r2SCAN predicts that CsRb2MgF5 (Immm) has a density-of-states mass of conduction electrons of 0.57 m_0, an electron effective density of states (Nc) at 300 K of 1.1e+19 cm⁻³, a ΔE to next CB of 1.80 eV, a hole eff. mass of 10 m_0, a hole DOS mass mdh of 20 m_0 and a hole effective density of states (Nv) at 300 K of 2.3e+21 cm⁻³.
r2SCAN gives Hf2ZrAu4Sn4 (I-42m) a density-of-states mass of conduction electrons of 1.4 m_0, an electron effective density of states (Nc) at 300 K of 4e+19 cm⁻³, a ΔE to next CB of 0.00 eV, a hole eff. mass of 0.45 m_0, a hole DOS mass mdh of 1.3 m_0 and a hole effective density of states (Nv) at 300 K of 3.9e+19 cm⁻³.
r²SCAN+rVV10 gives monoclinic Ac1 Br1 Cl2 (Pm) a density-of-states mass of conduction electrons of 0.79 m_0, an electron effective density of states (Nc) at 300 K of 1.8e+19 cm⁻³, a ΔE to next CB of 0.56 eV, a hole eff. mass of 3.5 m_0, a hole DOS mass mdh of 5.2 m_0 and a hole effective density of states (Nv) at 300 K of 3e+20 cm⁻³.
r2SCAN predicts that trigonal F6 Li1 Tc1 Tl1 (P-31c) has a density-of-states mass of conduction electrons of 43 m_0, an electron effective density of states (Nc) at 300 K of 7.1e+21 cm⁻³, a separation between the lowest conduction band and the next one of the same spin of 0.02 eV, a hole eff. mass of 35 m_0, a hole DOS mass mdh of 20 m_0 and a hole effective density of states (Nv) at 300 K of 2.3e+21 cm⁻³.
r²SCAN+U+rVV10 predicts that orthorhombic C3H7MnNO7 (P2_12_12_1) has a density-of-states mass of conduction electrons of 6.1 m_0, an electron effective density of states (Nc) at 300 K of 3.7e+20 cm⁻³, a separation between the lowest conduction band and the next one of the same spin of 0.00 eV, a hole DOS mass mdh of 18 m_0, a hole effective density of states (Nv) at 300 K of 1.9e+21 cm⁻³ and a ΔE to next VB (same spin) of 0.00 eV.
r²SCAN+rVV10 predicts that monoclinic C8H8O14P2Sn4 (P2_1/c) has a density-of-states mass of conduction electrons of 14 m_0, an electron effective density of states (Nc) at 300 K of 1.3e+21 cm⁻³, a ΔE to next CB of 0.00 eV, a hole eff. mass of 2.6 m_0, a hole DOS mass mdh of 5.3 m_0 and a hole effective density of states (Nv) at 300 K of 3.1e+20 cm⁻³.
r2SCAN predicts that Rb2K2IrO4 (C2/m) has a density-of-states mass of conduction electrons of 14 m_0, an electron effective density of states (Nc) at 300 K of 1.3e+21 cm⁻³, a separation between the lowest conduction band and the next one of the same spin of 0.01 eV, a hole eff. mass of 19 m_0, a hole DOS mass mdh of 17 m_0 and a hole effective density of states (Nv) at 300 K of 1.7e+21 cm⁻³.
r2SCAN predicts that orthorhombic Cr1 Li2 N3 Sr1 (Pbca) has a density-of-states mass of conduction electrons of 5.7 m_0, an electron effective density of states (Nc) at 300 K of 3.4e+20 cm⁻³, a ΔE to next CB of 0.00 eV, a hole eff. mass of 3.3 m_0, a hole DOS mass mdh of 3.5 m_0 and a hole effective density of states (Nv) at 300 K of 1.7e+20 cm⁻³.
r²SCAN+rVV10 gives Cs2Hg2I4Br2·H2O (Pc) a density-of-states mass of conduction electrons of 0.39 m_0, an electron effective density of states (Nc) at 300 K of 6.1e+18 cm⁻³, a ΔE to next CB of 0.64 eV, a hole eff. mass of 2.5 m_0, a hole DOS mass mdh of 2.9 m_0 and a hole effective density of states (Nv) at 300 K of 1.2e+20 cm⁻³.
r2SCAN predicts that orthorhombic Ag1 Cu1 O4 V1 (Pnma) has a density-of-states mass of conduction electrons of 19 m_0, an electron effective density of states (Nc) at 300 K of 2.1e+21 cm⁻³, a separation between the lowest conduction band and the next one of the same spin of 0.00 eV, a hole eff. mass of 6.2 m_0, a hole DOS mass mdh of 8.6 m_0 and a hole effective density of states (Nv) at 300 K of 6.3e+20 cm⁻³.
r²SCAN+U+rVV10 gives trigonal Cl6 Ni1 Rb1 Sc1 (P312) a density-of-states mass of conduction electrons of 11 m_0, an electron effective density of states (Nc) at 300 K of 9.1e+20 cm⁻³, a separation between the lowest conduction band and the next one of the same spin of 0.00 eV, a spin splitting between the conduction band edges of 0.61 eV, a hole eff. mass of 6.7 m_0 and a hole DOS mass mdh of 6.9 m_0.
r²SCAN+U gives Ca2Fe3O8 (P-1) a density-of-states mass of conduction electrons of 4.3 m_0, an electron effective density of states (Nc) at 300 K of 2.2e+20 cm⁻³, a separation between the lowest conduction band and the next one of the same spin of 0.14 eV, a hole eff. mass of 5.0 m_0, a hole DOS mass mdh of 6.7 m_0 and a hole effective density of states (Nv) at 300 K of 4.3e+20 cm⁻³.
r2SCAN gives trigonal Ac1 Ir1 O6 Pd1 (P-31c) a density-of-states mass of conduction electrons of 11 m_0, an electron effective density of states (Nc) at 300 K of 9.3e+20 cm⁻³, a separation between the lowest conduction band and the next one of the same spin of 0.00 eV, a hole eff. mass of 14 m_0, a hole DOS mass mdh of 15 m_0 and a hole effective density of states (Nv) at 300 K of 1.4e+21 cm⁻³.
r2SCAN predicts that Na8AmSi6O18 (R-3m) has a density-of-states mass of conduction electrons of 11 m_0, an electron effective density of states (Nc) at 300 K of 8.6e+20 cm⁻³, a separation between the lowest conduction band and the next one of the same spin of 0.00 eV, a spin splitting between the conduction band edges of 1.89 eV, a hole eff. mass of 18 m_0 and a hole DOS mass mdh of 10 m_0.
r2SCAN gives trigonal Ag1 F6 Pb1 Sc1 (P-31c) a density-of-states mass of conduction electrons of 0.79 m_0, an electron effective density of states (Nc) at 300 K of 1.8e+19 cm⁻³, a ΔE to next CB of 0.59 eV, a hole eff. mass of 22 m_0, a hole DOS mass mdh of 18 m_0 and a hole effective density of states (Nv) at 300 K of 1.9e+21 cm⁻³.
r2SCAN predicts that monoclinic O8 Os1 Ra1 Sr2 (P2/m) has a density-of-states mass of conduction electrons of 1.5 m_0, an electron effective density of states (Nc) at 300 K of 4.8e+19 cm⁻³, a ΔE to next CB of 0.30 eV, a hole eff. mass of 4.8 m_0, a hole DOS mass mdh of 7.9 m_0 and a hole effective density of states (Nv) at 300 K of 5.6e+20 cm⁻³.